We ran DFT (PBE) on PtCo3GeSi3 (No. 6) (+2.4% biaxial strain in the (001) plane) and found that its computed band gap is 0.00 eV.

When Tl3VSe4 (No. 217) is calculated with r²SCAN0, the computed band gap is 3.11 eV.

When ZrTi2O6 (No. 5) (+1.5% biaxial strain in the (100) plane) is calculated with DFT (LDA), the computed band gap is 3.56 eV.

When CdZn2SeTe2 (No. 8) (-1.2% biaxial strain in the (010) plane) is calculated with PBE0@PBE, the computed band gap is 2.33 eV.

Experimentally, unstrained Pd3Fe (Fm-3m) has a band gap of 0 eV (a metal, no gap). We ran DFT (PBEsol) on Pd3Fe (No. 221) (on the lattice of Co3Fe) and found that its computed band gap is 0.00 eV.

We ran LAK on Hf3V2N5 (No. 71) (on the lattice of Ti3V2N5) and found that its computed band gap is 0.00 eV.

We ran DFT (r2SCAN) on a two-dimensional structure of CdBrI and found that its computed band gap is 3.12 eV.

When InGaPAs (I212121) is calculated with HSE06@PBE, the computed band gap is 1.13 eV.